Calculated properties

Q: What does LDA+U give for NaLaCo4O8 (F-43m)?
A: The theoretical band gap is 2.19 eV.

Q: What does rev-vdW-DF2 give for TiPtTe4 (P2/m) (at p = 1 GPa)?
A: The theoretical band gap is 0.00 eV.

In experiments on unstrained Ca2SnO4 (Pbam), the band gap is 5.05 eV.
Task: estimate the MS-B86bl result for Ca2SnO4 (Pbam) (+3% biaxial strain in the (010) plane, other dimensions held).
Answer: theoretical band gap 2.76 eV

Q: What does revM06 give for Ca2CdSbBi (Cmc21)?
A: The theoretical band gap is 1.92 eV.